1. MnGa4 in R-3m, Ru substituting for Mn, 1 in 6: GGA-PBEsol lattice constant a 7.842 Å, lattice constant c 4.803 Å, mean distance from the doped site to its 8 nearest neighbours 2.455 Å, change in volume per atom 1.559 %
2. MnPdO4 in P2_1/c, neutral point defect Mn_Pd, 36-atom cell, chemical potentials of the pure elements: BEEF-vdW (remark: doubtful: it includes the strain energy of another functional's geometry) formation energy -4.46 eV
3. (001) PdHg surface in P2_13, thickness t = 7.8 Å: r²SCAN surface energy 0.75 J/m²
4. (100) Ti3MoN2 surface in C2/m, thickness t = 8.5 Å: r²SCAN calculated band gap 0.00 eV
5. Mg2CdZnO4 in P3m1: MACE-MPA-0 (machine-learned potential) volume 13.3 Å³ per atom
6. Ag3Al in C2/c: r²SCAN+D3(BJ) formation energy -0.04 eV per atom
7. (110) Y2PdGa surface in P4/mmm, thickness t = 9.9 Å: HISS (remark: doubtful: it includes the strain energy of another functional's geometry) surface energy 1.12 J/m²
8. Mg4La2NiAu in Amm2: r²SCAN formation energy -0.38 eV per atom
9. Nb2MoGa2 in P4/mbm, neutral point defect Nb_Ga, simulation box of 30 atoms: r²SCAN-L density of states within about 0.4 eV of the Fermi level 0.521 states/eV per atom
10. Ta2CrS6 in C2/m, sheet, 1 layer: PBEsol+DMFT largest lasting moment of a d shell in the paramagnet 2.743 μB, largest instantaneous moment of a d shell 3.060 μB
11. RuCo3Ni2Cu2 in P-1: DFT-LDA density of states within about 0.4 eV of the Fermi level 1.444 states/eV per atom, spin polarisation near the Fermi level -37.37 %, largest spin moment on one atom 1.408 μB
12. SrPt3Si2 in P6/mmm: GGA-PBEsol formation energy -0.88 eV per atom
13. Si2C in Cm, point defect N_C (site 1 of 4), 1 out of 12: DFT-LDA density of states within about 0.4 eV of the Fermi level 0.146 states/eV per atom
14. Na2AcBiSe4 in P2/m, point defect Ba_Ac, 1 out of 4: r²SCAN+rVV10 calculated widest gap near the Fermi level 1.716 eV, calculated gap between filled and empty levels 0.000 eV
15. ZrTiV2N4 in R3m: HSEsol density of states within about 0.4 eV of the Fermi level 0.394 states/eV per atom
16. Mg2Pd5PtB in I4mm: HSE (remark: doubtful: it includes the strain energy of another functional's geometry) formation energy -0.77 eV per atom
17. LiO2Cl in P4_2/ncm: HSE06+D3 calculated smallest direct gap 4.531 eV
18. (0001) TaCo3 surface in P6_3/mmc, thickness t = 6.2 Å: GGA-PBEsol calculated band gap 0.00 eV
19. cubic CeO2, neutral point defect Zn_i, 24-atom supercell, O-rich conditions: GGA-PBEsol formation energy 2.95 eV
20. InAl4BAs6 in P3m1, point defect Sn_In, 1 out of 4: r²SCAN lattice constant a 3.976 Å, lattice constant c 19.56 Å, mean distance from the doped site to its 4 nearest neighbours 2.585 Å, change in volume per atom -0.021 %
21. mullite-type Bi2Al4O9, point defect Zn_Al (6-fold site), 1 out of 8: HSE (remark: doubtful: it includes the strain energy of another functional's geometry) substitution energy 6.94 eV
22. ZrGaAl2 in P4/mmm, neutral Al vacancy, 32-atom cell: r²SCAN density of states within about 0.4 eV of the Fermi level 0.365 states/eV per atom
23. Cd2HgS2Te in I-4m2: GGA-PBEsol (remark: without LO-TO splitting) highest zone-center phonon frequency 259 cm⁻¹
24. CaMg3Al8 in P3m1, point defect Ga_Al (site 4 of 4), 1 out of 24: DFT-LDA (remark: doubtful: it includes the strain energy of another functional's geometry) substitution energy -0.19 eV